At the hybrid DFT (HSE06) level, a F–Fe defect pair (F_O–Fe_Ga) in β-Ga2O3 (charge +1, spin 5/2, on the O site with 3 Ga at a mean 1.91 Å and the Ga site with 6 O at a mean 2.00 Å, about C1 symmetry, nucleus: O with 2 Ga at 1.84 to 1.96 Å and 1 Fe at 1.93 Å, 1.93 Å from the atom with the most spin) shows a smallest-magnitude principal value of the ¹⁷O hyperfine tensor of -9.76 MHz, a ¹⁷O principal hyperfine coupling constant (middle by magnitude) of -12.8 MHz, a largest-magnitude principal value of the ¹⁷O hyperfine tensor of -18.9 MHz and a core-polarisation term of the isotropic ¹⁷O HFCC of 3.95 MHz.
According to DFT (r2SCAN), one impact of a neutral 25 eV Ar atom on fluorinated monoclinic HfO2(-111) at a coverage of 18.3 F nm⁻² (incident at 75° from the normal, on a line that passes 0.66 Å from F 1.8 Å above the top and 1.29 Å from F 1.0 Å above the top, slab at 0 K) (remark: not checked against measurements; one trajectory, not a mean; too near zero to tell its sign) has a post-impact energy of the relaxed slab and all species leaving it, kinetic energy excluded, with respect to the original slab and the isolated projectile of 0.30 eV.